First-principles data

- Pd5Zn2Sb (space group Fmm2): DFT-r2SCAN mean atoms-in-molecules (AIM) basin volume for Pd 16.3 Å3, mean atoms-in-molecules (AIM) basin volume for Zn 12.1 Å3, mean atoms-in-molecules (AIM) basin volume for Sb 17.0 Å3